[LDA] TaNbTiVO8 [Cm]: ρ_calc = 5.621 g/cc, ⟨dNN⟩ = 1.878 Å, unit cell dimension a = 12.28 Å, b = 3.857 Å, unit-cell parameter c = 6.544 Å, cell angle beta (conventional cell) = 107.3 °
[PBEsol] HZO [Pc]: ρ_calc = 8.057 g/cc, ⟨dNN⟩ = 2.074 Å, unit cell dimension a = 5.105 Å, b = 5.186 Å, unit-cell parameter c = 5.270 Å, cell angle beta (conventional cell) = 99.59 °
[PBE+D3(BJ)] AlGaTeSe [P3m1]: ρ_calc = 4.612 g/cc, ⟨dNN⟩ = 2.527 Å, unit cell dimension a = 3.916 Å, unit-cell parameter c = 16.44 Å, average distance d_avg from Ga to the 4 nearest atoms = 2.558 Å, average distance d_avg from Al to the 4 nearest atoms = 2.544 Å
[PBEsol] Pb4Sn2Sb2O13 [Imm2]: ρ_calc = 8.438 g/cc, ⟨dNN⟩ = 2.080 Å, unit cell dimension a = 7.472 Å, b = 7.532 Å, unit-cell parameter c = 10.61 Å, average distance d_avg from Sn to the 6 nearest atoms = 2.072 Å
[r2SCAN] ScInGa4Al6N12 [P1]: ρ_calc = 4.650 g/cc, ⟨dNN⟩ = 1.911 Å, unit cell dimension a = 6.060 Å, b = 6.061 Å, unit-cell parameter c = 8.511 Å, average distance d_avg from In to the 4 nearest atoms = 2.122 Å
[PBEsol] Ge2Se3S [P1]: ρ_calc = 4.087 g/cc, ⟨dNN⟩ = 2.312 Å, unit cell dimension a = 6.991 Å, b = 7.093 Å, unit-cell parameter c = 12.17 Å, average distance d_avg from Se to the 2 nearest atoms = 2.374 Å
[PBE] La3Al2GaO9 [P-3m1]: ρ_calc = 6.666 g/cc, ⟨dNN⟩ = 2.066 Å, unit cell dimension a = 5.436 Å, unit-cell parameter c = 6.661 Å, average distance d_avg from Al to the 6 nearest atoms = 1.901 Å, average distance d_avg from Ga to the 6 nearest atoms = 1.966 Å
[r2SCAN] rock-salt ytterbium monosulfide: ρ_calc = 7.938 g/cc [measured: density = 7.38 g/cm³]
[rev-vdW-DF2] Si2WGeO8 [I-42m]: ρ_calc = 4.930 g/cc, ⟨dNN⟩ = 1.775 Å, unit cell dimension a = 4.444 Å, unit-cell parameter c = 15.03 Å, average distance d_avg from Ge to the 4 nearest atoms = 2.070 Å, average distance d_avg from W to the 4 nearest atoms = 1.792 Å
[PBEsol] MgCd2Zn3O6 [Cm]: ρ_calc = 5.716 g/cc, ⟨dNN⟩ = 1.995 Å, unit cell dimension a = 5.749 Å, b = 9.997 Å, unit-cell parameter c = 5.795 Å, cell angle beta (conventional cell) = 109.2 °
[PBE] Sr4Fe2NiPtO12 [I4/mmm]: ρ_calc = 6.351 g/cc, ⟨dNN⟩ = 2.075 Å, unit cell dimension a = 5.536 Å, unit-cell parameter c = 15.49 Å, average distance d_avg from Ni to the 6 nearest atoms = 1.966 Å, average distance d_avg from Pt to the 6 nearest atoms = 1.985 Å
[LDA] Sc3AlIn2N6 [C2/m]: ρ_calc = 6.001 g/cc, ⟨dNN⟩ = 2.163 Å, unit cell dimension a = 13.77 Å, b = 3.161 Å, unit-cell parameter c = 6.219 Å, cell angle beta (conventional cell) = 103.5 °
[PBE] Sr6SnPbO2 [Fm-3m]: ρ_calc = 5.233 g/cc, ⟨dNN⟩ = 2.813 Å, unit cell dimension a = 10.39 Å, average distance d_avg from Pb to the 12 nearest atoms = 3.673 Å, average distance d_avg from Sn to the 12 nearest atoms = 3.673 Å
[PBE] BaSr3F4I4 [I4mm]: ρ_calc = 4.418 g/cc, ⟨dNN⟩ = 2.850 Å, unit cell dimension a = 6.134 Å, unit-cell parameter c = 19.66 Å, average distance d_avg from Ba to the 4 nearest atoms = 2.697 Å, average distance d_avg from Sr to the 4 nearest atoms = 2.532 Å
[PBEsol] Y2Sc4InGaN8 [Fmm2]: ρ_calc = 5.649 g/cc, ⟨dNN⟩ = 2.194 Å, unit cell dimension a = 6.497 Å, b = 9.107 Å, unit-cell parameter c = 13.00 Å, average distance d_avg from In to the 6 nearest atoms = 2.369 Å
[r2SCAN+D3(BJ)] Al7GaTe3Se3S2 [Pm]: ρ_calc = 3.717 g/cc, ⟨dNN⟩ = 2.462 Å, unit cell dimension a = 6.611 Å, b = 3.826 Å, unit-cell parameter c = 16.65 Å, cell angle beta (conventional cell) = 90.87 °
[PBEsol] Cd3F2Br2Cl2 [Fmmm]: ρ_calc = 3.985 g/cc, ⟨dNN⟩ = 2.366 Å, unit cell dimension a = 8.465 Å, b = 10.57 Å, unit-cell parameter c = 11.29 Å, average distance d_avg from Br to the 3 nearest atoms = 2.754 Å
[r2SCAN] HfZr3Se7S [C2]: ρ_calc = 5.432 g/cc, ⟨dNN⟩ = 2.607 Å, unit cell dimension a = 7.398 Å, b = 11.56 Å, unit-cell parameter c = 7.418 Å, cell angle beta (conventional cell) = 90.76 °
[rev-vdW-DF2] SnGe7Se5TeS2 [Pm]: ρ_calc = 5.269 g/cc, ⟨dNN⟩ = 2.558 Å, unit cell dimension a = 8.777 Å, b = 3.920 Å, unit-cell parameter c = 11.91 Å, cell angle beta (conventional cell) = 111.0 °
[r2SCAN] In3PSbAs [Pmm2]: ρ_calc = 5.352 g/cc, ⟨dNN⟩ = 2.631 Å, unit cell dimension a = 4.377 Å, b = 13.14 Å, unit-cell parameter c = 6.174 Å, average distance d_avg from As to the 4 nearest atoms = 2.649 Å
[r2SCAN] LaPtGa [P-62m]: ρ_calc = 10.31 g/cc, ⟨dNN⟩ = 2.849 Å, unit cell dimension a = 7.343 Å, unit-cell parameter c = 4.178 Å, average distance d_avg from Ga to the 12 nearest atoms = 3.100 Å
[PBE] CdZn3S2Te2 [Cmm2]: ρ_calc = 5.000 g/cc, ⟨dNN⟩ = 2.496 Å, unit cell dimension a = 8.362 Å, b = 8.442 Å, unit-cell parameter c = 5.908 Å, average distance d_avg from S to the 4 nearest atoms = 2.470 Å
[PBE] NaLiTaNbO6 [R3]: ρ_calc = 5.649 g/cc, ⟨dNN⟩ = 1.977 Å, unit cell dimension a = 5.403 Å, unit-cell parameter c = 13.95 Å, average distance d_avg from Li to the 6 nearest atoms = 2.237 Å, average distance d_avg from Na to the 6 nearest atoms = 2.441 Å
[LDA] LiNS3 [R-3c]: ρ_calc = 2.541 g/cc, ⟨dNN⟩ = 1.823 Å, unit cell dimension a = 5.796 Å, unit-cell parameter c = 15.79 Å, mean nearest-neighbour distance of S = 1.663 Å